Computed values

When the reaction Mo(NMe2)4 → Mo(NMe2)3* + NMe2* (Mo(NMe2)4 = tetrakis(dimethylamido)molybdenum) at a full inhibitor layer of butanethiol (bound by BuSH → C4H9S* + ½ H2; 6.1 per nm²) on bare (110) face of tungsten (1.48 nm² cell) is calculated with r2SCAN+rVV10 (remark: not checked against measurements; a surface atom is drawn up, over an unknown barrier; from a constrained structure, not a true saddle), the transition-state energy relative to the separated reactants is 8.39 eV, the reaction barrier from the adsorbed state is 8.85 eV and the change in transition-state energy on inhibition, inhibited minus uninhibited, most favourable site on each surface is 13.20 eV.
We ran rev-vdW-DF2//r2SCAN+rVV10 on the reaction Ru(EtCp)2 → C14H17Ru* + H* (by C-H scission; Ru(EtCp)2 = bis(ethylcyclopentadienyl)ruthenium) at a full inhibitor layer of FC6H4NH2 (bound by FC6H4NH2 → C6H5NF* + ½ H2; 2.5 per nm²) on bare Ru(0001) (1.57 nm² cell) (remark: not checked against measurements) and found that its transition-state energy relative to the separated reactants is 0.69 eV, its reaction barrier from the adsorbed state is 1.44 eV, its change in transition-state energy on inhibition, inhibited minus uninhibited, most favourable site on each surface is 2.52 eV and its energy of the adsorbed products relative to the separated reactants is -0.14 eV.
When the reaction O-H* + Mo(MeCp)(CO)2(NO) → O-Mo(CO)2(NO)* + MeCpH (Mo(MeCp)(CO)2(NO) = dicarbonyl(methylcyclopentadienyl)(nitrosyl)molybdenum) at a full inhibitor layer of bis(dimethylamino)dimethylsilane (bound by SiMe2(NMe2)2 + H* → SiC4H12N* + C2H7N; 2.1 per nm²), less one molecule per cell, on amorphous SiO2 with 4.1 OH/nm² (1.45 nm² cell) is calculated with r2SCAN+rVV10 (remark: not checked against measurements; a higher saddle may lie on the way; an unconfirmed saddle; one patch of a glass that a learned potential made; the reference layer relaxed to a lower form; the slab has a lower form), the transition-state energy relative to the separated reactants is 0.97 eV, the reaction barrier from the adsorbed state is 1.74 eV and the change in transition-state energy on inhibition, inhibited minus uninhibited, most favourable site on each surface is 0.34 eV.
When the reaction O-H* + MoO2Cl2 → O-MoO2Cl* + HCl at a full inhibitor layer of 3-hexyne (bound by hexyne + H* → C6H11*; 2.7 per nm²) on amorphous WO3 slab with a surface OH density of 4.1 per nm², modeling the native oxide on tungsten (1.46 nm² cell) is calculated with optB88-vdW//r2SCAN+rVV10 (remark: not checked against measurements; from a constrained structure, not a true saddle; one patch of a glass that a learned potential made), the transition-state energy relative to the separated reactants is 1.04 eV, the reaction barrier from the adsorbed state is 1.71 eV and the change in transition-state energy on inhibition, inhibited minus uninhibited, most favourable site on each surface is 1.32 eV.
We ran optB88-vdW//r2SCAN+rVV10 on the reaction O-H* + HfCpCl3 → O-Hf(C5H5)Cl2* + HCl (HfCpCl3 = trichloro(cyclopentadienyl)hafnium) at a full inhibitor layer of aniline (bound by aniline + OH* → C6H6N* + H2O; 4.2 per nm²) on amorphous HfO2 with 6.7 OH/nm² (1.19 nm² cell) (remark: not checked against measurements; a higher saddle may lie on the way; from a constrained structure, not a true saddle; one patch of a glass that a learned potential made; the products lie above the transition state) and found that its transition-state energy relative to the separated reactants is 1.78 eV and its change in transition-state energy on inhibition, inhibited minus uninhibited, most favourable site on each surface is 2.97 eV.
When the reaction Mo(MeCp)(CO)2(NO) → O* + C8H7MoNO2* (Mo(MeCp)(CO)2(NO) = dicarbonyl(methylcyclopentadienyl)(nitrosyl)molybdenum) at a full inhibitor layer of aniline (bound by aniline → C6H6N* + ½ H2; 4.5 per nm²), less one molecule per cell, on clean TiN(100) surface (1.78 nm² cell) is calculated with r2SCAN+rVV10 (remark: not checked against measurements; the top may be a constrained point on the way into the layer), the transition-state energy relative to the separated reactants is -0.19 eV and the change in transition-state energy on inhibition, inhibited minus uninhibited, most favourable site on each surface is 2.32 eV.
We ran rev-vdW-DF2//r2SCAN+rVV10 on the reaction AlHMe2 → AlHMe* + Me* (AlHMe2 = hydridodimethylaluminium) at a full inhibitor layer of aniline (bound by aniline → C6H6N* + ½ H2; 5.4 per nm²) on bare (111) face of copper (1.48 nm² cell) (remark: not checked against measurements; an inhibitor lifts off the surface, over an unknown barrier; from a constrained structure, not a true saddle; includes a rearrangement of the surface; other bonds change too; the inhibitors move aside, over an unknown barrier; the top may be a constrained point on the way into the layer) and found that its transition-state energy relative to the separated reactants is 0.39 eV and its change in transition-state energy on inhibition, inhibited minus uninhibited, most favourable site on each surface is 1.24 eV.
When the reaction MoO2Cl2 → MoO2Cl* + Cl* at a full inhibitor layer of pyridine (bound by pyridine → C5H4N* + ½ H2; 4.6 per nm²) on bare (110) face of molybdenum (1.54 nm² cell) is calculated with optB88-vdW//r2SCAN+rVV10 (remark: not checked against measurements), the transition-state energy relative to the separated reactants is -0.30 eV and the energy of the adsorbed products relative to the separated reactants is -0.74 eV.
We ran ωB97M-V//r2SCAN+rVV10 on the reaction N-H* + Mn(EtCp)2 → N-Mn(EtCp)* + EtCpH (Mn(EtCp)2 = bis(ethylcyclopentadienyl)manganese) on amorphous Si3N4 with surface densities of 4.3 NH2 and 4.3 NH per nm² (1.16 nm² cell) (remark: r2SCAN+rVV10 missed its lab check on barriers; its edge-sharing tetrahedra may be unusually reactive; one patch of a glass that a learned potential made; the gas's spin state is unsure; the slab has a lower form) and found that its transition-state energy relative to the separated reactants is -0.37 eV.
When the reaction O-H* + GaCl3 → O-GaCl2* + HCl at a full inhibitor layer of aniline (bound by aniline + OH* → C6H6N* + H2O; 4.5 per nm²), less one molecule per cell, on amorphous Al2O3 with 7.2 OH/nm² (1.11 nm² cell) is calculated with r2SCAN+rVV10 (remark: not checked against measurements; one patch of a glass that a learned potential made; the slab has a lower form), the transition-state energy relative to the separated reactants is -0.37 eV, the reaction barrier from the adsorbed state is 0.90 eV, the change in transition-state energy on inhibition, inhibited minus uninhibited, most favourable site on each surface is 0.60 eV, the energy of the adsorbed products relative to the separated reactants is -0.77 eV and the overall reaction energy, separated reactants to separated products is -0.29 eV.